{"formula": "Ti2Pd2Ni2InAl", "sg": "P-4m2, tetragonal", "case": "Fe-for-Pd substitution, 1 in 8", "xc": "DFT-PBEsol", "substitution energy E_sub [eV]": 0.62}
{"formula": "CaNi4Si6", "sg": "I-42m, tetragonal", "case": "Sb-for-Si substitution (8-fold site), 1 in 18", "xc": "r²SCAN-L", "remark": "doubtful: it includes the strain energy of another functional's geometry", "substitution energy E_sub [eV]": 0.79}
{"formula": "tausonite (strontium titanium trioxide)", "case": "Ba-for-Sr substitution, 1 in 8", "xc": "PET-OMat-S (machine-learned potential)", "substitution energy E_sub [eV]": 0.43}
{"formula": "TiCu2Al", "sg": "P4mm, tetragonal", "case": "Sc-for-Ti substitution (site 2 of 3), 1 in 12", "xc": "DFT-r2SCAN", "substitution energy E_sub [eV]": 0.33}
{"formula": "Pt3Bi2Se2", "sg": "I213", "case": "P substituting for Se, 1 in 8", "xc": "PET-OMat-S (machine-learned potential)", "substitution energy E_sub [eV]": 0.07}
{"formula": "CsPH", "sg": "P1, triclinic", "case": "Ba-for-Cs substitution (10-fold site), 1 in 12", "xc": "PET-OMAD-S (machine-learned potential)", "substitution energy E_sub [eV]": -0.73}
{"formula": "Ca2NiTe4O10Cl2", "sg": "P-1", "case": "Bi substituting for Te (4-fold site), 1 in 8", "xc": "DFT-r2SCAN", "substitution energy E_sub [eV]": 0.39}
{"formula": "CsRb4Br5", "sg": "Immm, orthorhombic", "case": "K-for-Rb substitution (site 2 of 2), 1 in 12", "xc": "DFT-r2SCAN", "substitution energy E_sub [eV]": 0.07}
{"formula": "CaCu3Ir4O12", "sg": "Im-3, cubic", "case": "Ag-for-Cu substitution, 1 in 6", "xc": "DFT-HSE06", "substitution energy E_sub [eV]": 1.62}
{"formula": "Sc2Pd2Ag", "sg": "P4/mbm, tetragonal", "case": "Fe-for-Pd substitution, 1 in 12", "xc": "DFT-r2SCAN", "remark": "doubtful", "substitution energy E_sub [eV]": 2.42}
{"formula": "Sc3NiAu2", "sg": "P4/mmm, tetragonal", "case": "Cu-for-Au substitution, 1 in 8", "xc": "DFT-PBEsol", "substitution energy E_sub [eV]": 1.08}
{"formula": "antifluorite magnesium methanide", "case": "Cl-for-C substitution, 1 in 16", "xc": "PET-OMat-S (machine-learned potential)", "substitution energy E_sub [eV]": 0.85}
{"formula": "Sr2N2I", "sg": "C2/c", "case": "P substituting for N, 1 in 12", "xc": "r²SCAN+D3(BJ)", "substitution energy E_sub [eV]": 0.16}
{"formula": "NaCl-type gallium monotelluride", "case": "B-for-Te substitution, 1 in 16", "xc": "DFT (LDA)", "remark": "doubtful: it includes the strain energy of another functional's geometry", "substitution energy E_sub [eV]": 2.80}
{"formula": "IrCuAl2", "sg": "Cmme, orthorhombic", "case": "Ga-for-Al substitution (14-fold site), 1 in 24", "xc": "PET-OMAD-S (machine-learned potential)", "substitution energy E_sub [eV]": 0.67}
{"formula": "WAl4", "sg": "Cm, monoclinic", "case": "Ta-for-W substitution (10-fold site), 1 in 6", "xc": "DFT-HSE06", "substitution energy E_sub [eV]": 0.18}
{"formula": "Mg2Cd4S5Se", "sg": "Cm, monoclinic", "case": "Mn-for-Cd substitution (site 2 of 4), 1 in 12", "xc": "DFT-r2SCAN", "substitution energy E_sub [eV]": -0.52}
{"formula": "Cu2CdSnS2Se2", "sg": "C2", "case": "Ga substituting for Sn, 1 in 4", "xc": "MS1", "remark": "doubtful: it includes the strain energy of another functional's geometry", "substitution energy E_sub [eV]": -0.59}
{"formula": "Y2IrPd3Ga4", "sg": "P-4m2, tetragonal", "case": "Zn-for-Ga substitution (site 2 of 3), 1 in 12", "xc": "DFT-HSE06", "substitution energy E_sub [eV]": 0.37}
{"formula": "Ta2AuAl", "sg": "Immm", "case": "Cu substituting for Au, 1 in 9", "xc": "DFT-PBEsol", "substitution energy E_sub [eV]": 0.79}
{"formula": "Sn3Si13", "sg": "Cm, monoclinic", "case": "As-for-Si substitution (site 5 of 13), 1 in 26", "xc": "DFT-r2SCAN", "remark": "doubtful", "substitution energy E_sub [eV]": 0.48}
{"formula": "BaNb4O6", "sg": "P4/mmm, tetragonal", "case": "Ca-for-Ba substitution, 1 in 4", "xc": "r²SCAN+SOC", "remark": "doubtful: it includes the strain energy of another functional's geometry", "substitution energy E_sub [eV]": 1.00}
{"formula": "LaYAl2", "sg": "P4/mmm", "case": "Ge substituting for Al, 1 in 16", "xc": "PET-OMat-S (machine-learned potential)", "substitution energy E_sub [eV]": -0.55}
{"formula": "zinc metasilicate (ZnSiO3)", "sg": "Ibam, orthorhombic", "case": "Te-for-Si substitution, 1 in 8", "xc": "rev-vdW-DF2", "remark": "doubtful: it includes the strain energy of another functional's geometry", "substitution energy E_sub [eV]": 6.35}